Calculated properties

| Crystal | System | Theory | Remark | Domain wall formation energy (< 0 when stripe domains are lower in energy) [meV/Å] | Maximum polar displacement between domain walls normalized to the single-domain value |
|---|---|---|---|---|---|
| uncharged 180° domain wall in an NbOI2-type monolayer of NbOClBr (Cl above, Br below) | started between two pairs of chains, two walls per 2 cells | PBEsol | not checked against measurements; the wall may be at a saddle, and functionals differ widely | 0.25 | 0.99 |